crystal  space group  system  method  remark  result
antiparallel (AP) GaSe-type AlSe bilayer, stacked AbbA CbbC from bottom to top  -  sites lettered from the bottom, anions in capitals  HSE06 on r2SCAN+rVV10 geometries  not checked against measurements  calculated bandgap 2.37 eV
the reaction Si3H8* → SiH3SiH2SiH2* + H* on Si-terminated PtSi(011) (axes b < a < c) precovered with 3.8 CH3 per nm²  -  1.58 nm² cell  harmonic transition-state theory on r2SCAN+rVV10//rev-vdW-DF2  the same calculation in rev-vdW-DF2 missed its lab check on clean surfaces' barriers  log10 kf(200 °C) in s⁻¹ 8.8; log10 kf(300 °C) in s⁻¹ 9.3; log10 kf(400 °C) in s⁻¹ 9.6; base-10 logarithm of the per-site reverse rate constant in s⁻¹ at 300 °C and unit coverages -3.8
ordered In0.25Al0.75P  P-43m, no. 215  Be_{In} center, an ordered alloy  r²SCAN  -  nearest-neighbour Be–P distance, charge state -1 2.23 Å; beryllium displacement from the lattice site in the -1 charge state 0.01 Å
hydroxylated h-La2O3(0001) slab carrying 10.0 OH groups per nm²  -  band of the O-H stretch of OH bonded to three La (the lower in wavenumber of 2 such; one mode per cell) at the reacting site before the step O-H* + O-HfCl3* → (O)2HfCl2* + HCl (earlier: HfCl4 binds at O-H and loses Cl as HCl), 1.2 nm² cell  r2SCAN+rVV10  such values missed their lab check in r2SCAN+rVV10; one of several forms of this termination  harmonic frequency 3763 cm^-1; anharmonic wavenumber estimated from a Morse potential 3572 cm^-1; harmonic band position after H → D exchange 2740 cm^-1